Simulation summary

HSE06 with spin-orbit coupling where it matters, over all directions run on GeSb2I2 (R-3m) finished: me* = 0.24 m₀
DFT (r2SCAN) run on Cs2TiMo3O12 (P1), (1-10) surface (remark: may be polar) finished: surface energy γ = 0.27 J/m^2
DFT (r2SCAN) run on (001) intermetallic Mn2FeCo2 surface (I4/mmm) finished: surface energy γ = 1.65 J/m^2
r²SCAN+U run on CaCu3O4 (calcium copper oxide) (Pm-3n) finished: highest magnetic moment on any atom = 0.59 μB, magnetization = 0.00 T, FM stabilisation energy against the most favourable competing order = -73.8 meV per magnetic atom